tetragonal WO3 (P4/ncc) by r²SCAN (remark: has imaginary modes; without LO-TO splitting) -> top zone-centre optical mode 1077 cm-1
davanite (K2TiSi6O15) by r²SCAN (remark: without LO-TO splitting) -> top zone-centre optical mode 1162 cm-1
TlSn2(PO4)3 (R-3c) by r²SCAN (remark: has imaginary modes; without LO-TO splitting) -> top zone-centre optical mode 1215 cm-1
tetragonal CsFeF4 (#129) by r²SCAN+U (remark: has imaginary modes; without LO-TO splitting) -> top zone-centre optical mode 588 cm-1
monoclinic Ba2CuAsO (#11) by r²SCAN+rVV10 (remark: without LO-TO splitting) -> top zone-centre optical mode 390 cm-1
filled skutterudite BaPt4Ge12 by r²SCAN (remark: without LO-TO splitting) -> top zone-centre optical mode 228 cm-1
orthorhombic BaSr2SnS4 (#74) by r²SCAN+rVV10 (remark: has imaginary modes; without LO-TO splitting) -> top zone-centre optical mode 259 cm-1
GaHf3N2 (P63/mmc) by r²SCAN (remark: without LO-TO splitting) -> top zone-centre optical mode 525 cm-1